Within PBEsol, Al5 Cu3 Mn3 Zn1 (space group P4mm, No. 99) (+1.6% uniaxial strain along [100]) is found to have a volume of 12.8 Å³ per atom.
Within PBE, C3 Si2 Ta1 (space group P3m1, No. 156) is found to have a density of 6.416 g/cm³, a mean distance to the nearest neighbour of 1.947 Å, a lattice constant a of 3.184 Å, a lattice constant c of 16.10 Å and a mean distance from the Ta site to its 4 nearest neighbours of 2.072 Å.